We ran LDA on a neutral vacant strontium site in cubic Sr2AgBi [Fm-3m] (32-site supercell, all Δμ = 0 relative to the elemental phases) (remark: doubtful: it includes the strain energy of another functional's geometry) and found that its ΔEf is 2.86 eV.

When a neutral vacant sulfur site (site 2 of 3) in trigonal Hf3Sn2S3Se7 [P3m1] (45-site supercell, all Δμ = 0 relative to the elemental phases) is calculated with SevenNet-0+D3(BJ) (machine-learned potential), the ΔEf is 3.65 eV.